Calculated properties

Calculations on Ba5CAs2 [I-42d] with DFT-r2SCAN (remark: the magnetic order is undecided) yield a maximum local magnetic moment of 0.05 μ_B and a μ_0M_s of 0.02 T.